First-principles data

Hf(NH3)Cl2* → Hf(NH3)Cl* + Cl* on Hf/N-terminated HfN(100) by harmonic transition-state theory on RPBE//rev-vdW-DF2 (remark: a lower minimum than the products' lies just after the saddle) → log10 of the backward rate constant in s⁻¹ (300 °C, per site at unit coverages) 9.0
reaction Al(CH3CH(CH2)CH3)3Cl* + Cu* → Al(CH3CH(CH2)CH3)2Cl* + Cu(CH3CH(CH2)CH3)* on Al/Cu-terminated θ-CuAl2(101) by harmonic transition-state theory on rev-vdW-DF2 (remark: this method missed its lab check on barriers; a bond is so stretched that an adsorbate may be little more than its pieces; only an estimate, as no saddle converged) → log10 of the backward rate constant in s⁻¹ (300 °C, per site at unit coverages) 2.7
reaction SiHCl3* → SiHCl2* + Cl* on Ru/Si-terminated CsCl-type RuSi(110) precovered with 7.2 Cl per nm², surface cell area 0.97 nm² by harmonic transition-state theory on RPBE//rev-vdW-DF2 (remark: the layer rearranges into a higher form than its reference, and a lower one may exist; an adsorbed state may be short-lived; the surface itself rearranges; DFT didn't follow the whole path) → log10 of the backward rate constant in s⁻¹ (300 °C, per site at unit coverages) 3.4
Al(CH3CH(CH2)CH3)3* + RuCl4* → Al(CH3CH(CH2)CH3)3Cl* + RuCl3* on the Al-terminated RuAl(100) surface by harmonic transition-state theory on r2SCAN+rVV10//rev-vdW-DF2 (remark: the same calculation in rev-vdW-DF2 missed its lab check on barriers; a bond is so stretched that an adsorbate may be little more than its pieces; further bonds break past the saddle) → log10 of the backward rate constant in s⁻¹ (300 °C, per site at unit coverages) 8.6